DFT results

Crystal, Space group, Method, V/N [A^3/atom]
HfNbCN, "P3m1, No. 156", SevenNet-l3i5 (machine-learned potential), 11.7